low-density a-InGaZnO₄ (ρ = 5.24 g/cm³), In atom (bonded to 6 O; 2.97 Å from the defect) at interstitial H (charge -1; as H on metal; nearest metals Ga at 1.6 Å, Zn at 2.4 Å, Zn at 2.4 Å, Zn at 2.8 Å and In at 3.0 Å) | r²SCAN (remark: such values missed their lab check, which had only other elements; a learned potential made the glass; usually not the lowest form at this charge) | quadrupole coupling C_Q of ¹¹⁵In -156 MHz | field-gradient asymmetry η 0.68